a bilayer of MoSSe (Se-Mo-S from the bottom) on MoSSe (S-Mo-Se from the bottom) sliding from AbA BcB to AbA CaC stacking, under a vertical pressure of 2 GPa, sites lettered from the bottom, anions in capitals / optB86b-vdW (remark: not checked against measurements; sensitive to the choice of valence shells) / energy of a shear domain wall (Frenkel-Kontorova model): 1.191 eV/nm / energy of a tensile domain wall (Frenkel-Kontorova model): 1.911 eV/nm / width of a tensile domain wall (Frenkel-Kontorova model): 4.80 nm